[DFT-PBEsol] CeNiAs in P-6m2, arsenic-site antimony (Sb_{As}), 1 in every 8 substituted: ΔE_sub = 1.0 eV
[PET-OMAD-S (machine-learned potential)] Sc2InSe in P63/mmc: enthalpy of formation = -1.1 eV per atom
[BLYP] ScInS₃, neutral sulfur vacancy defect (Vac_{S}) (next to 2 In and 1 Sc) in a sheet, 20 atoms/cell (remark: doubtful): electron affinity = 4.9 eV
[DFT-HSE06] NiAs-type AlAs in P6₃/mmc, aluminum-site gallium (Ga_{Al}), 1 in every 24 substituted: DOS near EF (about ±0.4 eV) = 0.164 states/eV per atom
[DFT-HSE06] chalcopyrite ZnGeP₂ in I-42d, zinc-site cadmium (Cd_{Zn}), 1 in every 10 substituted: theoretical widest band gap in the vicinity of the Fermi level = 1.948 eV, theoretical highest occupied to lowest unoccupied eigenvalue gap = 1.948 eV [lab value: undoped ZnGeP2 (chalcopyrite, I-42d): band gap = 2.2 eV (298 K)]
[HSE12s] Rb2LiTiCl6 in P-3m1, (10-10) surface, 18.1 Å film: ionization potential (IP) = 5.9 eV
[HSE12] KCrO2 in P63/mmc, neutral Cr vacancy, 32-atom cell (remark: not the ground state): theoretical highest occupied to lowest unoccupied eigenvalue gap = 0.927 eV, total magnetization of the cell = 18 Bohr magnetons, largest on-site spin moment = 2.662 Bohr magnetons
[MS-PBEl] CaIrGaSn in Cmc2₁, tin-site bismuth (Bi_{Sn}), 1 in every 8 substituted: DOS near EF (about ±0.4 eV) = 0.429 states/eV per atom
[DFT-r2SCAN] Y₃AgAl₃Ge₂ in P-62m, (10-10)-oriented surface, 12.1 Å thick: surface energy γ = 1.1 J m⁻²
[DFT-r2SCAN] RhPoBr, neutral rhodium vacancy defect (Vac_{Rh}) in a sheet, 36-atom simulation cell, with respect to the elemental phases: E_form = 1.6 eV
[mTASK] TiSnPtS6 in R3, sheet, 3 layers (remark: doubtful: the cells may differ in a second way, such as a distortion that only some of them made, so their differences needn't come from the stated change): electron affinity = 5.1 eV
[DFT-HSE06] Cu₂HgSiS₃Se in Cm, (010)-oriented surface, 15.5 Å thick: theoretical energy band gap = 1.8 eV
[SevenNet-0 (machine-learned potential)] LaNiCuAl₂ in P4/nmm, (100)-oriented surface, 10.6 Å thick: surface energy γ = 1.0 J m⁻²
[BEEF-vdW] L12 FePt3 in Pm-3m, Sc substituting for Pt, 1 in 24 (remark: not the ground state): DOS near EF (about ±0.4 eV) = 0.989 states/eV per atom, spin polarization ratio near the Fermi energy = -43.50 %, largest on-site spin moment = 3.155 Bohr magnetons
[SevenNet-l3i5 (machine-learned potential)] NbRuCu in I4mm: incompressibility = 202 GPa
[DFT-PBEsol] Rb₄PtAs₂ in R-3m, (11-20)-oriented surface, 11.6 Å thick: DOS near EF (about ±0.2 eV) = 0.961 states/eV per atom